DFT results

At the SCAN level, Zn4STe3 (#215) shows a calculated electronic band gap of 1.3 eV. According to HSE12, the (001) facet of PdTeI (#131) (5.6 Å film) has a calculated electronic band gap of 0.0 eV. According to r2SCAN meta-GGA, a (100) film of Hf5In2 (about 13 Å thick ({211} on the underlying cubic axes), with Nb for the outermost Hf) has a calculated electronic band gap of 0.0 eV. According to GGA-PBEsol, Ti3Ir2Pt (#123) has a calculated electronic band gap of 0.0 eV. According to SOGGA, the (100) facet of Rh2Pd (#139) (4.0 Å film) has a calculated electronic band gap of 0.0 eV. At the HSE06 hybrid DFT level, the (110) facet of Ti8C3N2 (#12) (10.2 Å film) shows a calculated electronic band gap of 0.0 eV. At the r2SCAN+D3(BJ) level, the (010) surface of BaSnS3 (Pnma) (5.9 Å film) shows a calculated electronic band gap of 2.2 eV. At the HSE06 hybrid DFT level, PbBrI (P-62m) shows a calculated electronic band gap of 2.6 eV. At the HSE06 hybrid DFT level, SrAuBi (#216) shows a calculated electronic band gap of 0.0 eV. At the HSE12 level, the (010) facet of Sr2UCu2S5 (#12) (3.9 Å film) shows a calculated electronic band gap of 3.0 eV. According to HSE06 hybrid DFT, the (010) facet of ZrSb (#63) (5.2 Å film) has a calculated electronic band gap of 0.0 eV. According to HSE06 hybrid DFT, the (110) facet of LaYAu4 (#123) (10.6 Å film) has a calculated electronic band gap of 0.0 eV.